Computed values

Sc2Te3 in Immm (no spin) was studied in r2SCAN+rVV10, where its density equals 5.24 g/cm³ and its cohesive energy equals 4.59 eV/atom. Measurements on Sc2Te3 (phase not stated) find a density of 5.29 g/cm³ and a cohesive energy of 4.38 eV per atom (heats of formation).